{"compound": "Ir11Ni", "space_group": "P-6m2", "system": "at 6 GPa", "method": "GFN1-xTB (tight binding)", "minimum optical phonon frequency ω_min at the Γ point (imaginary modes negative) [cm⁻¹]": 11.12}
{"compound": "tetragonal CoFe7N2", "space_group": "P4/mmm", "method": "SevenNet-l3i5 (machine-learned potential)", "minimum optical phonon frequency ω_min at the Γ point (imaginary modes negative) [cm⁻¹]": -35.87}
{"compound": "zinc-blende InN", "system": "biaxially strained by -2% in the (001) plane", "method": "PBEsol", "minimum optical phonon frequency ω_min at the Γ point (imaginary modes negative) [cm⁻¹]": 458.0}
{"compound": "3C-SiC", "space_group": "F-43m", "system": "+1.2% [001] uniaxial strain", "method": "RPBE", "minimum optical phonon frequency ω_min at the Γ point (imaginary modes negative) [cm⁻¹]": 761.6}
{"compound": "tetragonal CaZnF4", "space_group": "P4/mmm", "method": "PBE", "minimum optical phonon frequency ω_min at the Γ point (imaginary modes negative) [cm⁻¹]": -53.18, "mean electronic dielectric constant ε_∞": 2.532, "direction-averaged n(0)": 1.591, "birefringence Δn (n_e − n_o)": -0.006, "observed": "CaZnF4 (I41/a): refractive index 1.465 (at 589 nm, in the basal plane)"}
{"compound": "rhombohedral Ca2LaRuO6", "space_group": "R-3", "method": "SevenNet-l3i5 (machine-learned potential)", "minimum optical phonon frequency ω_min at the Γ point (imaginary modes negative) [cm⁻¹]": 121.1}
{"compound": "orthorhombic TaW2MoSe8", "space_group": "Pmm2", "method": "GFN1-xTB (tight binding)", "minimum optical phonon frequency ω_min at the Γ point (imaginary modes negative) [cm⁻¹]": 18.77}
{"compound": "rhombohedral Ti2RuFeO6", "space_group": "R3", "method": "PET-OMat-S (machine-learned potential)", "minimum optical phonon frequency ω_min at the Γ point (imaginary modes negative) [cm⁻¹]": 86.88}
{"compound": "zinc-blende BP", "system": "biaxially strained by +1.5% in the (001) plane", "method": "PET-OMat-S (machine-learned potential)", "minimum optical phonon frequency ω_min at the Γ point (imaginary modes negative) [cm⁻¹]": 781.3}
{"compound": "WN", "space_group": "P-6m2", "system": "on the lattice of NbN", "method": "CHGNet 0.3.0 (machine-learned potential)", "minimum optical phonon frequency ω_min at the Γ point (imaginary modes negative) [cm⁻¹]": 247.3}
{"compound": "wurtzite AlSb", "system": "-1.5% [0001] uniaxial strain", "method": "RPBE+D3", "minimum optical phonon frequency ω_min at the Γ point (imaginary modes negative) [cm⁻¹]": 44.27}
{"compound": "Mg3SnO4", "space_group": "Cmmm", "method": "PBE", "minimum optical phonon frequency ω_min at the Γ point (imaginary modes negative) [cm⁻¹]": 64.52}
{"compound": "monoclinic HfWO5", "space_group": "Pm", "method": "SevenNet-0 (machine-learned potential)", "minimum optical phonon frequency ω_min at the Γ point (imaginary modes negative) [cm⁻¹]": -56.76}
{"compound": "cubic PdCd3", "space_group": "Pm-3m", "system": "-1.5% [001] uniaxial strain", "method": "vdW-DF2", "minimum optical phonon frequency ω_min at the Γ point (imaginary modes negative) [cm⁻¹]": 57.00}
{"compound": "trigonal ordered PbS0.25Se0.5Te0.25", "space_group": "P3m1", "method": "PBE", "minimum optical phonon frequency ω_min at the Γ point (imaginary modes negative) [cm⁻¹]": 23.45}
{"compound": "CdZnSSe", "space_group": "P3m1", "system": "at 4 GPa", "method": "MACE-MPA-0+D3(BJ) (machine-learned potential)", "minimum optical phonon frequency ω_min at the Γ point (imaginary modes negative) [cm⁻¹]": 39.60}
{"compound": "tetragonal NaYO2", "space_group": "I4_1/amd", "system": "at the lattice parameters of NaLuO2", "method": "PBE", "minimum optical phonon frequency ω_min at the Γ point (imaginary modes negative) [cm⁻¹]": 89.65}
{"compound": "SnO2", "space_group": "P6222", "method": "rigid-ion Morse (force field)", "minimum optical phonon frequency ω_min at the Γ point (imaginary modes negative) [cm⁻¹]": 23.54}
{"compound": "hexagonal WO2", "space_group": "P6_3/mmc", "method": "optB88-vdW", "minimum optical phonon frequency ω_min at the Γ point (imaginary modes negative) [cm⁻¹]": -42.93}
{"compound": "CsRbFCl", "space_group": "P4mm", "system": "+1% uniaxial strain along [110]", "method": "PBE", "minimum optical phonon frequency ω_min at the Γ point (imaginary modes negative) [cm⁻¹]": 18.89, "mean electronic dielectric constant ε_∞": 2.175, "direction-averaged n(0)": 1.475}
{"compound": "trigonal ordered Ga1.5Al0.5NP", "space_group": "P3m1", "method": "PET-MAD-S 1.6 (machine-learned potential)", "minimum optical phonon frequency ω_min at the Γ point (imaginary modes negative) [cm⁻¹]": 71.16}
{"compound": "orthorhombic Li2CuO2", "space_group": "Immm", "method": "PET-OMat-S (machine-learned potential)", "minimum optical phonon frequency ω_min at the Γ point (imaginary modes negative) [cm⁻¹]": 230.6}
{"compound": "ScHgGe", "space_group": "F-43m", "method": "PET-MAD-S 1.6 (machine-learned potential)", "minimum optical phonon frequency ω_min at the Γ point (imaginary modes negative) [cm⁻¹]": 137.9}
{"compound": "SnSi3", "space_group": "P-4m2", "system": "on the lattice of Si3Ge", "method": "MACE-MPA-0 (machine-learned potential)", "minimum optical phonon frequency ω_min at the Γ point (imaginary modes negative) [cm⁻¹]": 63.03}
{"compound": "Fe3Ag", "space_group": "Pm-3m", "method": "PBE", "minimum optical phonon frequency ω_min at the Γ point (imaginary modes negative) [cm⁻¹]": 175.8}
{"compound": "RuRh2Ni", "space_group": "P3m1", "method": "MACE-MPA-0 (machine-learned potential)", "minimum optical phonon frequency ω_min at the Γ point (imaginary modes negative) [cm⁻¹]": 97.03}
{"compound": "hunchunite (Au2Pb)", "method": "EAM (force field)", "minimum optical phonon frequency ω_min at the Γ point (imaginary modes negative) [cm⁻¹]": 45.71}
{"compound": "orthorhombic Ag5In", "space_group": "Pmm2", "method": "PET-OMat-S (machine-learned potential)", "minimum optical phonon frequency ω_min at the Γ point (imaginary modes negative) [cm⁻¹]": 24.43}
{"compound": "orthorhombic ZrNi7Si8", "space_group": "Cmmm", "method": "PET-OMat-S (machine-learned potential)", "minimum optical phonon frequency ω_min at the Γ point (imaginary modes negative) [cm⁻¹]": -106.5}
{"compound": "diamond (C)", "system": "biaxially strained by -1% in the (001) plane", "method": "r2SCAN", "minimum optical phonon frequency ω_min at the Γ point (imaginary modes negative) [cm⁻¹]": 1341, "mean electronic dielectric constant ε_∞": 5.750, "direction-averaged n(0)": 2.398, "birefringence Δn (n_e − n_o)": 0.029, "observed": "unstrained C (diamond, Fd-3m): electronic permittivity 5.7 (from n squared), refractive index 2.42 (visible light); unstrained C (graphite, P63/mmc): size of the birefringence 0.5 (single crystal)"}
{"compound": "tetragonal ordered PbHf0.5Ti0.5O3", "space_group": "P4mm", "method": "LDA", "minimum optical phonon frequency ω_min at the Γ point (imaginary modes negative) [cm⁻¹]": -50.30, "mean electronic dielectric constant ε_∞": 6.841, "direction-averaged n(0)": 2.615}
{"compound": "cubic NaSr2TaS6", "space_group": "Fm-3m", "method": "SevenNet-l3i5 (machine-learned potential)", "minimum optical phonon frequency ω_min at the Γ point (imaginary modes negative) [cm⁻¹]": -117.0}